DFT results

[MACE-MPA-0 (machine-learned potential)] Ni3InSn3 (Cm): lowest optical phonon at the zone centre (negative if imaginary) = 79.30 cm⁻¹
[PET-MAD-S 1.6 (machine-learned potential)] Li6MoO6 (R-3): lowest optical phonon at the zone centre (negative if imaginary) = 189.1 cm⁻¹
[PET-OMAD-S+D3(BJ) (machine-learned potential)] GaAlS2 (P-6m2): lowest optical phonon at the zone centre (negative if imaginary) = 33.36 cm⁻¹
[DFT (PBEsol)] Si3CSe8 (C2): lowest optical phonon at the zone centre (negative if imaginary) = 32.76 cm⁻¹, mean electronic relative permittivity = 5.904, long-wavelength refractive index (mean over directions) = 2.430
[MACE-MPA-0 (machine-learned potential)] NbMoNi3Al3 (Pmm2): lowest optical phonon at the zone centre (negative if imaginary) = -63.54 cm⁻¹
[DFT (PBEsol)] SiGeO4 (Cmmm): lowest optical phonon at the zone centre (negative if imaginary) = 181.5 cm⁻¹, mean electronic relative permittivity = 3.886, long-wavelength refractive index (mean over directions) = 1.971
[hybrid DFT (HSE06)] Mg2ZrNi4Ge (P4/mmm): lowest optical phonon at the zone centre (negative if imaginary) = 46.33 cm⁻¹
[DFT-LDA] MnAlPb (P4/nmm) (remark: doubtful): lowest optical phonon at the zone centre (negative if imaginary) = 74.94 cm⁻¹
[SevenNet-l3i5 (machine-learned potential)] Pd3Al7 (Im-3m): lowest optical phonon at the zone centre (negative if imaginary) = 52.45 cm⁻¹
[SevenNet-l3i5 (machine-learned potential)] RbKHgSb (P-6m2): lowest optical phonon at the zone centre (negative if imaginary) = 24.02 cm⁻¹
[GFN1-xTB (tight binding)] Al4NP2As (P3m1): lowest optical phonon at the zone centre (negative if imaginary) = 23.76 cm⁻¹
[optPBE-vdW] LiAgGe2 (P-6m2): lowest optical phonon at the zone centre (negative if imaginary) = -51.07 cm⁻¹
[MACE-MPA-0 (machine-learned potential)] Ta6AlGaP (P-6): lowest optical phonon at the zone centre (negative if imaginary) = 50.52 cm⁻¹
[DFT (PBEsol)] Zr3Ir2RhAl3 (P-62m): lowest optical phonon at the zone centre (negative if imaginary) = 112.1 cm⁻¹
[PET-OMat-S (machine-learned potential)] V2Hf2O7 (C2/m): lowest optical phonon at the zone centre (negative if imaginary) = -58.85 cm⁻¹
[SevenNet-0 (machine-learned potential)] La4AgSe7 (C2/m): lowest optical phonon at the zone centre (negative if imaginary) = 12.65 cm⁻¹
[hybrid DFT (HSE06)] TaCo3B2 (P6/mmm): lowest optical phonon at the zone centre (negative if imaginary) = 92.54 cm⁻¹
[DFT (PBEsol)] Bi2SO5 (P1): lowest optical phonon at the zone centre (negative if imaginary) = 58.97 cm⁻¹
[MACE-MPA-0 (machine-learned potential)] Ca3V2O6 (R-3c): lowest optical phonon at the zone centre (negative if imaginary) = -124.6 cm⁻¹
[DFT (PBEsol)] InPd2SnBi (C2/m): lowest optical phonon at the zone centre (negative if imaginary) = 42.86 cm⁻¹
[WC] Li2HCl (R-3m), +3% equibiaxial strain in (0001): lowest optical phonon at the zone centre (negative if imaginary) = 203.2 cm⁻¹
[PET-OMat-S (machine-learned potential)] Ti2Mn2Co2AlGe (P-4m2): lowest optical phonon at the zone centre (negative if imaginary) = 171.6 cm⁻¹
[PET-OMat-S (machine-learned potential)] Nb11Mo (Cmmm): lowest optical phonon at the zone centre (negative if imaginary) = 102.7 cm⁻¹
[SevenNet-0 (machine-learned potential)] Ag2HgGeS2Se2 (Fmm2): lowest optical phonon at the zone centre (negative if imaginary) = 20.87 cm⁻¹